Computed values

Formula & Symmetry & Functional & Average volume per atom [Å^3/atom] \\
\hline
YSe$_{2}$ & P2$_{1}$/c, monoclinic & DFT-r2SCAN & 23.3 \\
C$_{18}$H$_{14}$N$_{4}$ & P-1, triclinic & r2SCAN+rVV10 & 9.0 \\
BiGaTe & Pm & r2SCAN+rVV10 & 34.8 \\
IrYLa$_{2}$Sr & P4/mmm, tetragonal & DFT-r2SCAN & 37.1 \\
Sn$_{3}$InNi$_{4}$La$_{2}$ & P-4m2, tetragonal & DFT-r2SCAN & 20.3 \\
Zr2FeRu & P4/mmm & DFT-r2SCAN & 16.9 \\
Al$_{2}$Ir$_{2}$NiCoZr$_{2}$ & P-4m2, tetragonal & DFT-r2SCAN & 15.1 \\
BiHo$_{3}$K$_{4}$Te$_{8}$ & R-3m, rhombohedral & r2SCAN+rVV10 & 35.0 \\
Tl2Cr2USe6 & C2/m & r2SCAN+rVV10 & 26.5 \\
NpCu$_{2}$CeO$_{2}$S$_{2}$ & P4mm, tetragonal & DFT-r2SCAN & 16.2 \\
Y4CoPt & C2/c & DFT-r2SCAN & 25.4 \\
La$_{4}$SiTeSe$_{2}$ & P2/m, monoclinic & r2SCAN+rVV10 & 30.2 \\